Calculated properties

DFT-r2SCAN predicts that K2SrOsO6 in Fm-3m, #225 has a Poisson's ratio (Hill average) of 0.308, a longitudinal speed of sound in a polycrystal of 5.233 km/s, a transverse speed of sound in a polycrystal of 2.756 km/s and an elastic Debye temperature of 365.8 K.
DFT-r2SCAN gives V3PdN in Pm-3m, #221 a Poisson's ratio (Hill average) of 0.325, a longitudinal speed of sound in a polycrystal of 7.081 km/s, a transverse speed of sound in a polycrystal of 3.603 km/s and an elastic Debye temperature of 524.6 K.